DFT results

Cu2 La1 Si2 (space group I4/mmm); GGA-PBE; density of states within about 0.4 eV of the Fermi level 0.281 states/eV per atom
ordered Sr₀.₂₅Ca₀.₇₅ (space group Pm3̄m); BLYP; density of states within about 0.4 eV of the Fermi level 1.274 states/eV per atom
C1 Hf2 N3 Zr2 (space group R3̄m), neutral C monovacancy (VC), 32-atom host supercell; r2SCAN meta-GGA; density of states within about 0.4 eV of the Fermi level 0.281 states/eV per atom
ordered Sn₀.₅Ge₀.₅ (space group Imm2), substitutional As impurity at the Ge site (AsGe) (site 3 of 5), 1 out of 15; GGA-PBE (remark: doubtful: it relaxed to a cell whose proportions differ from the given one's by over 8%); density of states within about 0.4 eV of the Fermi level 0.169 states/eV per atom
C1 N4 Ti4 V1 (space group R3m); GGA-PBEsol; density of states within about 0.4 eV of the Fermi level 0.457 states/eV per atom
C4 Hf3 Ta1 (space group P4/mmm); r2SCAN meta-GGA; density of states within about 0.4 eV of the Fermi level 0.185 states/eV per atom
cubic Laves phase ScAl₂; GGA-PBE; density of states within about 0.4 eV of the Fermi level 0.545 states/eV per atom
ordered ReW₀.₅Mo₀.₅O₆ (space group P4mm); r2SCAN meta-GGA; density of states within about 0.4 eV of the Fermi level 0.155 states/eV per atom